crystal & space group & case & functional & theoretical VBM–CBM gap [eV] & experimental value \\
\hline
CsNaHgSe2 & I-4m2 & on the lattice of CsNaHgTe2 & DFT-HSE06 & 1.24 & - \\
rhombohedral HfLa$_{2}$MgO$_{6}$ & R-3, No. 148 & with the lattice vectors of MgLa$_{2}$GeO$_{6}$ & LDA+U & 4.44 & - \\
cubic AlGaCuRu & F-43m, No. 216 & - & DFT-HSE06 & 0.00 & - \\
orthorhombic Sn$_{4}$Cu & Ccce, No. 68 & - & r²SCAN+D3(BJ)+SOC & 0.00 & - \\
phenacite-type Ge$_{3}$N$_{4}$ & - & biaxial ε$_{∥}$ = -1%, (10-10) plane & GW (G0W0@r²SCAN) & 4.20 & - \\
La2GeMoO8 & I-4 & - & WC & 2.60 & - \\
rhombohedral GaLaO$_{3}$ & R-3c, No. 167 & - & DFT-r2SCAN & 4.39 & GaLaO3 (orthorhombic perovskite, Pnma): band gap 4.4 eV \\
cubic Mg$_{2}$GeO$_{4}$ & Fd-3m, No. 227 & [001] axis strained by +3%, remaining dimensions unchanged & DFT-HSE06 & 5.01 & Mg2GeO4 (spinel, Fd-3m): optical gap 5.1 eV (film, spectroscopic ellipsometry) \\
YWN3 & Pm & - & DFT-HSE06 & 1.50 & - \\
trigonal ordered Ga$_{0.75}$Al$_{0.25}$As$_{0.25}$Sb$_{0.75}$ & P3m1, No. 156 & under uniaxial strain of -2% in the [11-20] direction & DFT-r2SCAN & 0.00 & - \\
rhombohedral NaTe & R3m, No. 160 & - & DFT-HSE06 & 0.91 & - \\
Na2PtSe2 & Cmc21 & +1.2% uniaxial strain along [010] & GW (G0W0@r²SCAN) & 2.09 & - \\